Task: estimate the PBEsol+DMFT result for marcasite-type RuSb2 (Pnnm).
Answer: long-time d-shell moment in the paramagnet (maximum over sites) 0.040 μ_B and largest instantaneous d-shell moment m_inst 1.408 μ_B